Computed values

Q: What does r²SCAN on HSE06 geometries give for Co on Ga's site in zinc-blende GaAs (F-43m) (charge -1, spin 3/2, about Td symmetry, nucleus: As with 1 Co at 2.42 Å and 3 Ga at 2.43 Å, 2.42 Å from the atom with the most spin, mean of 4 alike) (remark: the isotropic part lacks core polarization; in a test radical the isotropic part was over 25% off the all-electron value)?
A: The isotropic ⁷⁵As hyperfine coupling a is 49.2 MHz and the axial ⁷⁵As hyperfine coupling b (A∥ = a + 2b) is 4.12 MHz.